First-principles data

* unmodified TiC (100) surface, ordered monolayer of the phosphonic acid C12H27O3P (R-PO(OH)2 → RPO3H* + ½ H2, R = dodecyl), 3.06 molecules per nm², 2 per cell: optB88-vdW on rev-vdW-DF2 geometries (remark: not checked against measurements; noisy by about 0.05 eV) work function of the unfunctionalized surface 4.70 eV
* C atom adsorbed on Mo(110) at a Cl precoverage of 8.9 nm⁻², 1.12 nm² cell: RPBE//rev-vdW-DF2 (remark: the same calculation in rev-vdW-DF2 missed its lab check on clean surfaces; the surface itself rearranges; the layer rearranges into a higher form than its reference, and a lower one may exist) ΔE_f [CH₄(g)/H₂(g) reference] 1.64 eV, change in E_ads with respect to the pristine surface (positive = less strongly bound) 0.37 eV
* a-InGaZnO₄ surface with an areal OH density of 6.9 × 10¹⁴ cm⁻², reaction O-H* + Zr(NMe2)4 → O-Zr(NMe2)3* + HNMe2 (first ligand exchange), 1.16 nm² cell: HSE06-D3(BJ)//r2SCAN+rVV10 (remark: r2SCAN+rVV10 missed its lab check on barriers; no saddle was found; one patch of a glass that a learned potential made; the barrier from the intact adsorbed state is unknown; the path ends above the lowest product, and the step's own rise may be far lower) overall barrier E_b (biggest climb from any state to a downstream state, up to and including desorption) 1.04 eV
* hafnon (hafnium silicate), P at the Si position neighboring B at the Si position (PSi–BSi), charge -1, spin 1/2, about C1 symmetry: hybrid DFT (HSE06) (remark: this charge is never the stable one) sum of B atomic spin populations 0.00 electrons, sum of Hf atomic spin populations 0.04 electrons, sum of O atomic spin populations 0.47 electrons, sum of P atomic spin populations 0.48 electrons, sum of Si atomic spin populations 0.01 electrons
* protolytic elimination of HCl from Ta(CH₃O)₃Cl₂ + CH₃OH to form Ta(CH₃O)₄Cl in the gas phase: ωB97X-D3(BJ) entropy of reaction at 298 K and 1 bar -17.1 J/(mol K), ZPE contribution to the enthalpy of reaction -9.8 kJ/mol
* capacitor at V = 0 (film: wurtzite ZnO (0001), both electrodes: ZrN (111) with N termination), 8 cation planes thick, rock-salt ZrN strained to fit the film, abrupt single-domain model: PBEsol with a finer k-mesh on r2SCAN+rVV10 geometries (remark: the same calculation in HSE06 missed its lab check; carriers spilled into the film in r2SCAN+rVV10, so barriers and fields reflect a pinned band edge, not the interface) φ_Bn at the interface where P points from the electrode into the film 0.89 eV, Schottky barrier for electrons Φ_Bn (P toward the contact) -0.24 eV, depth of the valence-band maximum below the electrode Fermi level (P away from the interface) -0.17 eV, hole barrier height for polarization directed toward the interface 0.96 eV
* gaseous InMe(vinyl), name: methyl(vinyl)indium: binary-encounter-Bethe (BEB) theory on G0W0 levels//ωB97X-D3(BJ) (remark: this method missed its lab check) peak total electron-impact ionisation cross-section 13.6 Å²
* aqueous species Ge(C₂H₃NO₂)(OH)₃⁻, trigonal bipyramidal, singlet, ligand bound by 1 O on N and 1 carbonyl O; ligand, in any protonation state: acetohydroxamate: B3LYP-D4/C-PCM with no outer waters bond length from Ge to the ligand's O on N 1.856 Å, Ge–O (ligand carbonyl) bond distance 1.966 Å, min. bond length (Ge-OH) 1.810 Å, length of the longest germanium–hydroxide bond 1.848 Å
* self-trapped holes (a peroxide at charge +2) in amorphous Ga-Zn oxide (Ga:Zn = 1:1), on atoms within a few Å of an O site at the top of the valence band, originally bonded to Ga at 1.85 Å, Zn at 1.92 Å, Zn at 2.04 Å, Fermi level at the conduction band minimum, against the perfect film: HSE06 (relaxed in HSE06) (remark: a learned potential made the glass; not checked against measurements, and a related check on crystals missed; one site in one model) energy of formation for charge state +2 4.15 eV
* oxygen interstitial (O_i) in a-In-Ga-Zn-O with In:Ga:Zn = 5:1:3, at a site where it rests at charge 0 as a peroxide ion, with O bonded to Zn at 2.03 Å, In at 2.18 Å, In at 2.65 Å, and O bonded to In at 2.10 Å, In at 2.16 Å, Fermi level at the conduction band minimum, against ½O2: HISS (remark: a learned potential made the glass; not checked against measurements, and a related check on crystals missed; one site in one model) energy of formation for charge state -2 -1.31 eV
* short-circuited TaN(111)/Hf₀.₅Zr₀.₅O₂(001)/TaN(111) capacitor with a polar Pca2_1 film and Ta-terminated electrodes, 8 cation planes thick, ordered alloy, rock-salt TaN strained to fit the film, abrupt single-domain model, polarization counted from cubic fluorite, with 1/2 O added and 1/2 H added for each outermost cation at its top interface, at the bottom electrode: PBEsol on r2SCAN+rVV10 geometries (remark: the same calculation in r2SCAN+rVV10 missed its lab check; an electrode reconstructed; a band edge may be pinned at the Fermi level; includes any change in the interface's bonding) electron barrier change ΔΦ_n upon polarization switching (away from the electrode minus toward it) -0.72 eV
* CO adsorbed on Si-terminated NbSi2(10-12) precovered with 13.7 Si per nm², 1.53 nm² cell: rev-vdW-DF2 (remark: the surface itself rearranges; the layer has a lower arrangement that the search missed) closest C(ads)–Si(surf) contact 1.89 Å, closest O(ads)–Si(surf) contact 1.70 Å, intra-adsorbate C–O bond length 1.42 Å
* magnesium oxide (MgO), Ti at the Mg position neighboring Sc at the Mg position (TiMg–ScMg), charge 0, spin 3/2, about C2v symmetry, nucleus: Sc with 6 O at 2.12 to 2.22 Å, part of the defect, 2.71 Å from the atom with the most spin: DD-PBE0 on HSE06 geometries (remark: transition-metal guests' couplings missed their lab check; the orbital term is left out, and may be large) scandium-45 isotropic hyperfine constant -4.37 MHz, (A_∥ − a_iso)/2 for the ⁴⁵Sc nucleus 6.22 MHz
* Si(100)-(2×1):Cl with Cl–Si–Si–Cl dimers, surface Cl atom (bonded to C of the adsorbate; 2.0 Å above the adsorbate-free surface's top heavy atom) beside reacted C2H2 (turned into C2H2Cl (with Cl from the slab, on Si)), coverage 0.85 per nm²: r2SCAN on r2SCAN+rVV10 geometries (remark: other products may be lower) Bader effective charge of chlorine in the ground state -0.22 e, final-state Bader charge of Cl, including the core-hole charge 0.27 e
* germanium (Ge) in Fd3̄m, ordered alloy with Bi on 1 of 16 Ge sites, neutral Ge15Bi cell of symmetry F-43m, in tension along [111], other stresses relaxed: DFT (r2SCAN) (remark: the structure may change to another form before the highest stress) interatomic distance for the most elongated Ge–Ge neighbor pair under 12.5% tensile strain 2.817 Å, interatomic distance for the most elongated Ge–Ge neighbor pair under 15% tensile strain 2.902 Å, interatomic distance for the most elongated Ge–Ge neighbor pair under 17.5% tensile strain 3.038 Å, interatomic distance for the most elongated Ge–Ge neighbor pair under 18.8% tensile strain 3.121 Å, interatomic distance for the most elongated Ge–Ge neighbor pair under 20% tensile strain 3.294 Å
* non-crystalline In–Ga–Zn oxide with [In]:[Ga]:[Zn] = 1:2:1, Ga atom (bonded to 4 O; 3.59 Å from the defect) at an O vacancy holding two H (charge 0; as two H on metals; the missing O was bonded to 1 In, 1 Ga and 1 Zn; nearest metals Zn at 1.8 Å, Ga at 2.1 Å, In at 2.6 Å, Ga at 3.1 Å and Ga at 3.2 Å): HSE06 on r2SCAN geometries (remark: such values missed their lab check; a learned potential made the glass; the sign means little, as η is near 1) ⁷¹Ga QCC (C_Q) 11.7 MHz
* In₂O₃ in the amorphous phase, O atom (bonded to 5 In; to 4 In without the defect; 3.79 Å from the defect) at an O vacancy holding two H (charge +2; as one H on metal and a hydroxyl; the missing O was bonded to 4 In; nearest metals In at 2.1 Å, In at 2.1 Å, In at 2.4 Å, In at 2.6 Å and In at 3.5 Å): LAK on r2SCAN geometries (remark: such values missed their lab check; a learned potential made the glass; the sign means little, as η is near 1) electric quadrupole coupling constant C_Q of the O-17 nucleus -1.83 MHz
* amorphous indium zinc oxide with an atomic In:Zn ratio of 5:1, O atom (bonded to 4 In at 2.11 to 2.46 Å), defect-free, quenched sample 4: HSE06 on r2SCAN geometries (remark: such values missed their lab check; a learned potential made the glass) electric quadrupole coupling constant C_Q of the O-17 nucleus 3.52 MHz
* N vacancy near the interface of SiO₂ on the polar faces of Al₀.₂₅Ga₀.₇₅N, 5.8 Å into the Al0.25Ga0.75N from interface 2, the N face, (000-1), of Al0.25Ga0.75N against SiO2, at a site bonded to 2 Al + 2 Ga: HISS (remark: one site in one model; includes a wider rearrangement of the stack; not converged with the cell's size; an unsure charge correction; the same calculation in HSE06 missed its lab check) (+3/+1) charge transition level above the VBM of Al₀.₂₅Ga₀.₇₅N 1.23 eV
* product complex of the gas-phase ligand exchange PtH(CH3)(cod) + AlH3 → PtH2(cod) + AlH2(CH3), singlet; cod: 1,5-cyclooctadiene: ωB97X-D3(BJ) entropy with respect to the infinitely separated reactants (298 K, 1 bar) -159.6 J/(mol K), length of the additional Pt-Al bond between the two reactants 2.49 Å, Pt-Al MBO (additional reactant–reactant bond) 0.47, length of the additional Pt-H bond between the two reactants 1.75 Å, Pt-H MBO (additional reactant–reactant bond) 0.50, Hirshfeld group charge Q of the atoms originating from the first reactant 0.06 e
* the aqueous cleavage of the Si-O bond of SiF3-OSi(OH)3 (a cluster model of SiO2) by HF, 1 further explicit water, etchant at 1 mol/L, associative path: LC-ωPBE-D3(BJ)/SMD//B3LYP-D4 (remark: this method missed its lab check; the change with temperature is unreliable; rough, as its top isn't a saddle) log10 of the per-bond transition state theory rate in s⁻¹ at 80 °C in 1 M etchant 5.4
* gas-phase dissociative electron attachment e⁻ + Mn(OH)(Me-amd) → Mn(Me-amd)⁻ + OH, Me-amd: N,N'-dimethylacetamidinato: ωB97M-V//ωB97X-D3(BJ) (remark: not checked against measurements) thermochemical threshold at 0 K 4.06 eV
* clean Au(111), ordered monolayer of the carboxylic acid C12H24O2 (R-COOH → RCOO* + ½ H2, R = undecyl), 4.58 molecules per nm², 1 per cell: rev-vdW-DF2 (remark: this kind of calculation missed its lab check; such changes were mostly too negative; without the herringbone reconstruction) work function shift relative to the uncoated surface -0.82 eV
* Ru-segregated Mo(110)/wz-AlN(0001̄) coincidence interface, N-terminated, one solute atom per 0.84 nm², matched at 6:5 surface cells, rotated by 19.5°, AlN strained by 1.4% and -0.6%: RPBE (remark: the same calculation in r2SCAN missed its lab check; an idealized interface, with no sites tried inside the AlN) Δ(2γ_int) per solute atom in the Rice-Wang model, solute on the Mo fracture surface (negative = embrittling) -0.02 eV
* surface reaction Ta(CH3O)4N(ads) → Ta(CH3O)4(ads) + N(ads) on ε-TaN(10-11) with N termination: rev-vdW-DF2 (remark: the saddle has no imaginary mode on a rigid slab; the barrier may be too low, as DFT didn't follow the whole path) breaking Ta-N bond distance at the TS 3.18 Å, net QTAIM charge on the adsorbate in the transition state -1.29 e, ZPE difference between transition state and initial state 0.00 eV
* AlH2(Me-amd) adsorbed on Co(0001), Me-amd: N,N'-dimethylacetamidinate: rev-vdW-DF2 change in zero-point energy upon adsorption 0.02 eV, net Bader charge of the adsorbate 0.25 e, Δφ on adsorption at 0.85 nm² per adsorbate -1.44 eV, ω_max of the adsorbate (harmonic) 3076 1/cm
* GaN (wurtzite), Gd content 33.3% of cation sites, (0001) film at 0% biaxial strain, one quasi-random Ga32Gd16N48 cell, uniform polarization reversal through the layered hexagonal structure: DFT (r2SCAN) (remark: not checked against measurements) energy barrier to polarisation reversal, ΔE_b 343.9 meV per formula unit, energy difference between the reversed and initial states at fixed dopant positions 1.2 meV per formula unit
* zinc-blende boron nitride, S at the N position neighboring S at the N position (SN–SN), in its lowest form at each charge: DD-r2SCAN (remark: not checked against measurements) relaxation volume of the defect with charge 0 21.6 Å³, minimum dE_f/dε over defect orientations for biaxial tensile strain in the (001) plane, charge state 0 -908 meV/%, max. slope of formation energy vs. (001) biaxial tensile strain across orientational variants of the defect, charge 0 -838 meV/%, minimum ∂E_form/∂ε over orientations, uniaxial tension along [110] with lateral relaxation, charge state 0 -473 meV/%, maximum ∂E_form/∂ε over orientations, uniaxial tension along [110] with lateral relaxation, charge state 0 -373 meV/%
* reaction Ni(tmeda)(C2H5)Cl* + H* → Ni(tmeda)Cl* + C2H6* on Al-terminated NiAl(100), tmeda: tetramethylethylenediamine: harmonic transition-state theory on r2SCAN+rVV10//rev-vdW-DF2 (remark: the same calculation in rev-vdW-DF2 missed its lab check on barriers; a bond is so stretched that an adsorbate may be little more than its pieces; a pose with a barely broken bond is lower; an earlier saddle may be higher) lg(k_f/s⁻¹) at 200 °C, site-normalised, unit coverages 13.0, lg(k_f/s⁻¹) at 300 °C, site-normalised, unit coverages 13.1, lg(k_f/s⁻¹) at 400 °C, site-normalised, unit coverages 13.1
* AlI3 adsorbed on Al/Cu-terminated θ-CuAl2(101): RPBE//rev-vdW-DF2 (remark: the same calculation in rev-vdW-DF2 missed its lab check) E_ads (negative if bound) -0.91 eV, formation energy relative to Al(s), HI(g) and H₂(g) -3.59 eV
* germanium diffusion along the (101̄2)[12̄10] symmetric tilt grain boundary in hexagonal close-packed ruthenium: DFT (PBEsol) (remark: the same calculation in r2SCAN missed its lab check; may depend on the cell's width) activation energy difference relative to bulk diffusion, along the easiest direction -1.14 eV, lowest grain-boundary diffusion activation energy relative to bulk, including the segregation energy -1.98 eV
* amorphous indium gallium oxide with an atomic In:Ga ratio of 3:1, O atom (of a hydroxyl; neighbours In at 2.24 Å (which has 6 O), In at 2.40 Å (6 O), In at 2.47 Å (6 O); H at 0.977 Å; 0.98 Å from the defect) at interstitial H (charge +1; as a hydroxyl; nearest metals In at 2.4 Å, In at 2.6 Å, In at 2.6 Å, In at 2.8 Å and In at 2.9 Å): HSE06 on r2SCAN geometries (remark: such values missed their lab check; a learned potential made the glass) electric quadrupole coupling constant C_Q of the O-17 nucleus -5.90 MHz, quadrupolar asymmetry 0.80